First-principles data

Within optB88-vdW//rev-vdW-DF2, the reaction Cu(cyclo[CH2CH2CHCHCH2CHCHCH])* → Cu* + cyclo[CH2CH2CHCHCH2CHCHCH]* on Al/Cu-terminated η2-CuAl(001) (axes b < c < a) (remark: this method puts whole depositions too far uphill) is found to have a reaction energy (each species adsorbed separately) of -0.20 eV.

H* + Ni(CH₂CHCH₂)₂* → CH₃CHCH₂* + Ni(CH₂CHCH₂)* on Al-terminated Ni₂Al₃(10-11) was studied in RPBE//rev-vdW-DF2 (remark: this method puts whole depositions too far uphill), where its reaction energy (each species adsorbed separately) equals -1.00 eV.